r2SCAN+rVV10 shifted to the HSE06 gap gives C₈H₂₄InPSi₂ in P1̄, No. 2 a refractive index at long wavelengths of 1.73, an electronic permittivity of 2.99, a refractive index at 589 nm of 1.76, a birefringence at long wavelengths of 0.013, a birefringence at 589 nm of 0.014 and a Abbe number of 30. r2SCAN shifted to the HSE06 gap predicts that AlNiSm₃S₇ in P6₃, No. 173 has a refractive index at long wavelengths of 2.46, an electronic permittivity of 6.03, a refractive index at 589 nm of 2.58, a birefringence at long wavelengths of 0.024, a birefringence at 589 nm of 0.049 and a Abbe number of 14. r2SCAN+rVV10 shifted to the HSE06 gap gives C₁₀H₁₄BrN₃O₂ in Cc, No. 9 a refractive index at long wavelengths of 1.80, an electronic permittivity of 3.25, a refractive index at 589 nm of 1.87, a birefringence at long wavelengths of 0.458, a birefringence at 589 nm of 0.556 and a Abbe number of 14. r2SCAN shifted to the HSE06 gap gives BiSr₂Rb₃O₆ in C2/m, No. 12 a refractive index at long wavelengths of 1.87, an electronic permittivity of 3.49, a refractive index at 589 nm of 1.93, a birefringence at long wavelengths of 0.043, a birefringence at 589 nm of 0.051 and a Abbe number of 16. r2SCAN shifted to the HSE06 gap predicts that SrAsH in R3m, No. 160 has a refractive index at long wavelengths of 2.47, an electronic permittivity of 6.12, a refractive index at 589 nm of 2.81, a birefringence at long wavelengths of 0.062, a birefringence at 589 nm of 0.156 and an onset of direct absorption at 1 per μm of 2.43 eV. r2SCAN shifted to the HSE06 gap predicts that Rb3Ag2MgF9 in P-3m1 has a refractive index at long wavelengths of 3.32, an electronic permittivity of 11.0, a refractive index at 589 nm of 0.20, a birefringence at long wavelengths of 1.268, a birefringence at 589 nm of 0.269 and an onset of direct absorption at 1 per μm of 0.41 eV. r2SCAN+rVV10 shifted to the HSE06 gap predicts that HgCs₂BrCl₃ in Immm, No. 71 has a refractive index at long wavelengths of 1.82, an electronic permittivity of 3.31, a refractive index at 589 nm of 1.89, a birefringence at long wavelengths of 0.068, a birefringence at 589 nm of 0.099 and an onset of direct absorption at 1 per μm of 3.56 eV. r2SCAN shifted to the HSE06 gap predicts that Al₄MnZnSe₈ in C2, No. 5 has a refractive index at long wavelengths of 2.34, an electronic permittivity of 5.47, a refractive index at 589 nm of 2.45, a birefringence at long wavelengths of 0.006, a birefringence at 589 nm of 0.006 and a Abbe number of 16. r2SCAN shifted to the HSE06 gap predicts that SmPr₂Rb₃O₆ in C2/m, No. 12 has a refractive index at long wavelengths of 1.86, an electronic permittivity of 3.45, a refractive index at 589 nm of 1.89, a birefringence at long wavelengths of 0.082, a birefringence at 589 nm of 0.089 and a Abbe number of 36. r2SCAN shifted to the HSE06 gap with spin–orbit coupling predicts that BiCa₂Rb₂As in P4mm, No. 99 has a refractive index at long wavelengths of 2.52, an electronic permittivity of 6.36, a refractive index at 589 nm of 3.12, a birefringence at long wavelengths of 0.013, a birefringence at 589 nm of 0.149 and an onset of direct absorption at 1 per μm of 1.58 eV. r2SCAN shifted to the HSE06 gap predicts that Na3UV2S6 in C2/m has a refractive index at long wavelengths of 2.75, an electronic permittivity of 7.58, a refractive index at 589 nm of 2.93, a birefringence at long wavelengths of 0.630, a birefringence at 589 nm of 0.885 and an onset of direct absorption at 1 per μm of 1.54 eV. r2SCAN+rVV10 shifted to the HSE06 gap predicts that BaSb₂S₄ in Cmcm, No. 63 has a refractive index at long wavelengths of 3.71, an electronic permittivity of 13.7, a refractive index at 589 nm of 4.13, a birefringence at long wavelengths of 0.487, a birefringence at 589 nm of 0.427 and an onset of direct absorption at 1 per μm of 0.82 eV. r2SCAN+U shifted to the HSE06 gap gives FeP₂O₇ in Cc, No. 9 a refractive index at long wavelengths of 1.85, an electronic permittivity of 3.41, a refractive index at 589 nm of 2.23, a birefringence at long wavelengths of 0.373, a birefringence at 589 nm of 0.913 and an onset of direct absorption at 1 per μm of 2.20 eV. r2SCAN+rVV10 shifted to the HSE06 gap predicts that Al₃Te₃I in Pnma, No. 62 has a refractive index at long wavelengths of 2.56, an electronic permittivity of 6.56, a refractive index at 589 nm of 2.78, a birefringence at long wavelengths of 0.075, a birefringence at 589 nm of 0.095 and an onset of direct absorption at 1 per μm of 2.66 eV. r2SCAN+U shifted to the HSE06 gap gives AlCeK₂Si₄O₁₂ in C2/c, No. 15 a refractive index at long wavelengths of 1.54, an electronic permittivity of 2.38, a refractive index at 589 nm of 1.55, a birefringence at long wavelengths of 0.010, a birefringence at 589 nm of 0.011 and a Abbe number of 70. r2SCAN+rVV10 shifted to the HSE06 gap gives Sn₂Ti₂ZnO₇ in C2/c, No. 15 a refractive index at long wavelengths of 2.09, an electronic permittivity of 4.36, a refractive index at 589 nm of 2.16, a birefringence at long wavelengths of 0.117, a birefringence at 589 nm of 0.134 and a Abbe number of 20. r2SCAN shifted to the HSE06 gap gives Ga₃CuP₂Se₂ in P4̄m2, No. 115 a refractive index at long wavelengths of 2.89, an electronic permittivity of 8.33, a refractive index at 589 nm of 3.27, a birefringence at long wavelengths of 0.079, a birefringence at 589 nm of 0.144 and an onset of direct absorption at 1 per μm of 1.66 eV. r2SCAN+U shifted to the HSE06 gap gives UCs₄Cl₇ in C2/m, No. 12 a refractive index at long wavelengths of 1.63, an electronic permittivity of 2.66, a refractive index at 589 nm of 1.67, a birefringence at long wavelengths of 0.008, a birefringence at 589 nm of 0.025 and a Abbe number of 13. r2SCAN+rVV10 shifted to the HSE06 gap predicts that Ge₃F₈ in P2₁/c, No. 14 has a refractive index at long wavelengths of 1.66, an electronic permittivity of 2.74, a refractive index at 589 nm of 1.68, a birefringence at long wavelengths of 0.038, a birefringence at 589 nm of 0.042 and a Abbe number of 39. r2SCAN+U shifted to the HSE06 gap gives FeLaCaSbO₆ in P1, No. 1 a refractive index at long wavelengths of 2.02, an electronic permittivity of 4.09, a refractive index at 589 nm of 2.07, a birefringence at long wavelengths of 0.018, a birefringence at 589 nm of 0.018 and an onset of direct absorption at 1 per μm of 3.59 eV. r2SCAN+rVV10 shifted to the HSE06 gap gives BiSe2 in C2/m a refractive index at long wavelengths of 3.45, an electronic permittivity of 11.9, a refractive index at 589 nm of 4.62, a birefringence at long wavelengths of 0.367, a birefringence at 589 nm of 1.089 and an onset of direct absorption at 1 per μm of 1.72 eV. r2SCAN shifted to the HSE06 gap gives NpPO₄Cl in C2/m, No. 12 a refractive index at long wavelengths of 1.89, an electronic permittivity of 3.55, a refractive index at 589 nm of 1.93, a birefringence at long wavelengths of 0.161, a birefringence at 589 nm of 0.185 and a Abbe number of 26. r2SCAN+rVV10 shifted to the HSE06 gap gives RuBaCl₆ in C2/c, No. 15 a refractive index at long wavelengths of 2.05, an electronic permittivity of 4.20, a refractive index at 589 nm of 2.23, a birefringence at long wavelengths of 0.144, a birefringence at 589 nm of 0.188 and an onset of direct absorption at 1 per μm of 2.01 eV. r2SCAN+rVV10 shifted to the HSE06 gap predicts that Ce₂GeAt₂ in P3̄m1, No. 164 has a refractive index at long wavelengths of 3.18, an electronic permittivity of 10.1, a refractive index at 589 nm of 3.10, a birefringence at long wavelengths of 0.491, a birefringence at 589 nm of 0.756 and an onset of direct absorption at 1 per μm of 0.74 eV. r2SCAN shifted to the HSE06 gap predicts that rock salt potassium hydride has a refractive index at long wavelengths of 1.58, an electronic permittivity of 2.49, a refractive index at 589 nm of 1.62, a Abbe number of 18, an onset of direct absorption at 1 per μm of 4.50 eV and a calculated onset above band gap of 0.00 eV. In experiments on KH (Fm-3m), the refractive index is 1.453 (at 589 nm, 298 K). r2SCAN shifted to the HSE06 gap gives Cs3YF6 in I4/mmm a refractive index at long wavelengths of 1.45, an electronic permittivity of 2.10, a refractive index at 589 nm of 1.46, a birefringence at long wavelengths of 0.006, a birefringence at 589 nm of 0.006 and a Abbe number of 81. r2SCAN+rVV10 shifted to the HSE06 gap predicts that Nb3PoBr7 in P3m1 has a refractive index at long wavelengths of 2.69, an electronic permittivity of 7.23, a refractive index at 589 nm of 2.92, a birefringence at long wavelengths of 0.230, a birefringence at 589 nm of 0.443 and an onset of direct absorption at 1 per μm of 1.43 eV. r2SCAN shifted to the HSE06 gap gives OsAg₃Na₂O₆ in C2/m, No. 12 a refractive index at long wavelengths of 3.06, an electronic permittivity of 9.39, a refractive index at 589 nm of 2.65, a birefringence at long wavelengths of 1.125, a birefringence at 589 nm of 1.306 and an onset of direct absorption at 1 per μm of 1.32 eV. r2SCAN shifted to the HSE06 gap predicts that Ti₂ON₂ in P1, No. 1 has a refractive index at long wavelengths of 3.01, an electronic permittivity of 9.07, a refractive index at 589 nm of 3.37, a birefringence at long wavelengths of 0.067, a birefringence at 589 nm of 0.122 and an onset of direct absorption at 1 per μm of 2.31 eV. r2SCAN+U+rVV10 shifted to the HSE06 gap gives InMnCs₂Cl₆ in R3̄m, No. 166 a refractive index at long wavelengths of 1.95, an electronic permittivity of 3.82, a birefringence at long wavelengths of 0.137, a birefringence at 589 nm of 1.187, an onset of direct absorption at 1 per μm of 1.72 eV and a calculated onset above band gap of 0.90 eV. r2SCAN shifted to the HSE06 gap predicts that KLaTiO4 in P4/nmm has a refractive index at long wavelengths of 2.00, an electronic permittivity of 4.01, a refractive index at 589 nm of 2.05, a birefringence at long wavelengths of 0.066, a birefringence at 589 nm of 0.065 and a Abbe number of 32. r2SCAN+rVV10 shifted to the HSE06 gap gives HgBaKAs in F4̄3m, No. 216 a refractive index at long wavelengths of 3.72, an electronic permittivity of 13.8, a refractive index at 589 nm of 3.62, an onset of direct absorption at 1 per μm of 1.55 eV, a calculated onset above band gap of 0.44 eV and an onset of direct absorption at 10 per μm of 1.55 eV.